HSE06 hybrid DFT run on MoPtNi2 [Pmm2, No. 25] (remark: doubtful: it includes the strain energy of another functional's geometry) finished: energy per atom referenced to the I-4m2 structure = 50.69 meV atom⁻¹